GAM predicts that monoclinic Sr₂Pt₂In (C2/c) has a N(E) within ~0.2 eV of EF of 0.404 states/eV per atom.
HSE06 gives a (110)-oriented tetragonal RuZn₄ surface (I4/m) (17.7 Å thick) a N(E) within ~0.2 eV of EF of 0.175 states/eV per atom.
HISS predicts that a (11-20)-oriented trigonal In₃PSb₂ surface (P-3m1) (8.0 Å thick) has a N(E) within ~0.2 eV of EF of 0.395 states/eV per atom.
r²SCAN+SOC gives a (110)-oriented tetragonal SrZrPt₂ surface (P4/mmm) (4.8 Å thick) a N(E) within ~0.2 eV of EF of 0.636 states/eV per atom.
PBEsol predicts that the (110) surface of MoPt8 (I4/mmm) (11.8 Å film) has a N(E) within ~0.2 eV of EF of 1.042 states/eV per atom.
r2SCAN predicts that a thin film exposing the (110) face of CaZnIn₄ (film thickness ~13 Å, plane indexed on the ordered lattice, Sr replacing the outermost Ca atoms) (remark: doubtful) has a N(E) within ~0.2 eV of EF of 0.370 states/eV per atom.
r²SCAN+SOC gives a (10-10)-oriented hexagonal Zr₂V₃Pt surface (P6₃/mmc) (13.2 Å thick) a N(E) within ~0.2 eV of EF of 1.104 states/eV per atom.
PBEsol predicts that a (10-10)-oriented rhombohedral IrCo₂Pt surface (R-3m) (7.6 Å thick) has a N(E) within ~0.2 eV of EF of 1.461 states/eV per atom, a spin polarization P close to the Fermi level of -29.24 % and a largest local spin magnetic moment μ_spin of 1.933 Bohr magnetons.
r2SCAN predicts that tetragonal Pt₂Ni (I4/mmm) has a N(E) within ~0.2 eV of EF of 0.781 states/eV per atom, a ⟨vF⟩ of 5.229 10⁵ m/s, a spin polarization P close to the Fermi level of -51.84 % and a largest local spin magnetic moment μ_spin of 1.074 Bohr magnetons.
HSE06 gives a (100)-oriented monoclinic Ni₄ZnAl surface (C2/m) (3.8 Å thick) a N(E) within ~0.2 eV of EF of 0.670 states/eV per atom.
HSE06 gives the (100) surface of FeNbGe2 (P4/nmm) (5.4 Å film) a N(E) within ~0.2 eV of EF of 0.398 states/eV per atom, a spin polarization P close to the Fermi level of -23.95 % and a largest local spin magnetic moment μ_spin of 3.159 Bohr magnetons.
rev-vdW-DF2 predicts that rhombohedral Ta₇Mo (R-3m) has a N(E) within ~0.2 eV of EF of 1.119 states/eV per atom.
PBEsol predicts that a (110)-oriented tetragonal MoPd₈ surface (I4/mmm) (5.8 Å thick) has a N(E) within ~0.2 eV of EF of 0.863 states/eV per atom.
HISS gives the (110) surface of ZrTiCoPd (P4mm) (8.3 Å film) a N(E) within ~0.2 eV of EF of 0.554 states/eV per atom.
SOGGA gives a thin film exposing the (100) face of Cu₈Al (thickness ≈ 8 Å, indexed as {110} in the underlying cubic cell, Ag substituted for the outermost Cu) (remark: doubtful) a N(E) within ~0.2 eV of EF of 0.299 states/eV per atom.
r2SCAN predicts that a (110)-oriented tetragonal VIr₂Zn surface (P4/mmm) (7.9 Å thick) has a N(E) within ~0.2 eV of EF of 0.768 states/eV per atom.
r2SCAN predicts that a thin film exposing the (001) face of RhPtPd₄ (film thickness ~13 Å, plane indexed on the ordered lattice, Ni replacing the outermost Pd atoms) has a N(E) within ~0.2 eV of EF of 1.049 states/eV per atom, a spin polarization P close to the Fermi level of -60.30 % and a largest local spin magnetic moment μ_spin of 1.447 Bohr magnetons.
HSEsol gives tetragonal MgIr₈ (I4/mmm) a N(E) within ~0.2 eV of EF of 0.657 states/eV per atom.
r²SCAN+D3(BJ)-ATM+SOC predicts that tetragonal PtPd₄ (I4/m) has a N(E) within ~0.2 eV of EF of 1.776 states/eV per atom.
HISS gives a thin film exposing the (001) face of Ti₅O₂ (~8 Å thick, outermost Ti replaced by Zr) a N(E) within ~0.2 eV of EF of 0.436 states/eV per atom.
PBEsol predicts that the (110) surface of MnRh2Ga (Fm-3m) (8.4 Å film) has a N(E) within ~0.2 eV of EF of 0.884 states/eV per atom, a spin polarization P close to the Fermi level of 47.76 % and a largest local spin magnetic moment μ_spin of 3.775 Bohr magnetons.
HISS gives the (110) surface of YZrZn2 (P4/mmm) (9.6 Å film) a N(E) within ~0.2 eV of EF of 0.559 states/eV per atom.
HISS gives tetragonal SrZrPd₂ (P4/mmm) a N(E) within ~0.2 eV of EF of 0.529 states/eV per atom and a ⟨vF⟩ of 4.862 10⁵ m/s.
HSE06 predicts that a thin film exposing the (110) face of NbRhAl₂ (film thickness ~8 Å, plane indexed on the ordered lattice, Cu replacing the outermost Al atoms) has a N(E) within ~0.2 eV of EF of 0.542 states/eV per atom.